Simulation summary

## In3Ga2AsSb4 [R3m], (11-20) surface, 9.0 Å film
DFT-PBE results
E_vac − E_VBM: 4.6 eV

## GeTe, (100)-oriented slab, thickness: approx. 12 Å
DFT-PBEsol results
E_vac − E_VBM: 4.2 eV